Calculated properties

LDA gives RbKN6 [I422] a conduction-band effective mass of 1.10 m_0. LDA predicts that a two-dimensional crystal of Cu2SnCl6 [R3, rhombohedral] (number of layers: 1) has a conduction-band effective mass of 0.49 m_0. MS1 predicts that Hf2PdS6 [P-1, triclinic] (remark: doubtful) has a conduction-band effective mass of 0.39 m_0. PBEsol gives CsRb2Cr3Se6 [Cm] (remark: doubtful) a conduction-band effective mass of 0.42 m_0. r²SCAN+D4 gives a two-dimensional crystal of lutetium oxide bromide (LuOBr) [R-3m, rhombohedral] (2 monolayers) a conduction-band effective mass of 0.88 m_0. rVV10 gives a sheet of CaS2C2O6F6 [R-3] (1 layer) a conduction-band effective mass of 0.67 m_0. HSE06 predicts that InCrS3 [Cmc21, orthorhombic] has a conduction-band effective mass of 0.96 m_0. r2SCAN predicts that YCuHf2N4 [Cmcm, orthorhombic] has a conduction-band effective mass of 0.55 m_0.